{"formula": "PdIrTi₄", "sg": "No. 123", "case": "193Ir Mössbauer spectrum", "xc": "r²SCAN", "quadrupole splitting (Ir) [mm/s]": -1.91, "field gradient Vzz (Ir) [×10²¹ V/m²]": -12.4, "field gradient's asymmetry (Ir)": 0.00}
{"formula": "AlZn₂AuSr", "sg": "No. 44", "case": "197Au Mössbauer spectrum", "xc": "r²SCAN", "quadrupole splitting (Au) [mm/s]": 0.93, "field gradient Vzz (Au) [×10²¹ V/m²]": 8.67, "field gradient's asymmetry (Au)": 0.23}
{"formula": "ZnAuPt₂", "sg": "No. 123", "case": "197Au Mössbauer spectrum", "xc": "r²SCAN", "quadrupole splitting (Au) [mm/s]": -0.27, "field gradient Vzz (Au) [×10²¹ V/m²]": -2.54, "field gradient's asymmetry (Au)": 0.00}
{"formula": "Sc4AuGeO", "sg": "Cmcm", "case": "197Au Mössbauer spectrum", "xc": "r²SCAN", "quadrupole splitting (Au) [mm/s]": 2.75, "field gradient Vzz (Au) [×10²¹ V/m²]": 25.8, "field gradient's asymmetry (Au)": 0.16}
{"formula": "La3IrAg", "sg": "P-1", "case": "193Ir Mössbauer spectrum", "xc": "r²SCAN", "quadrupole splitting (Ir) [mm/s]": -3.89, "field gradient Vzz (Ir) [×10²¹ V/m²]": -23.6, "field gradient's asymmetry (Ir)": 0.66}
{"formula": "IrTi₃", "sg": "No. 71", "case": "193Ir Mössbauer spectrum", "xc": "r²SCAN", "quadrupole splitting (Ir) [mm/s]": 3.11, "field gradient Vzz (Ir) [×10²¹ V/m²]": 20.0, "field gradient's asymmetry (Ir)": 0.22}
{"formula": "AlCrIrO6", "sg": "P42nm", "case": "193Ir Mössbauer spectrum", "xc": "r²SCAN", "quadrupole splitting (Ir) [mm/s]": -5.21, "field gradient Vzz (Ir) [×10²¹ V/m²]": -30.2, "field gradient's asymmetry (Ir)": 0.87}
{"formula": "Al₄IrCo₂", "sg": "No. 166", "case": "193Ir Mössbauer spectrum", "xc": "r²SCAN", "quadrupole splitting (Ir) [mm/s]": 0.31, "field gradient Vzz (Ir) [×10²¹ V/m²]": 1.99, "field gradient's asymmetry (Ir)": 0.06}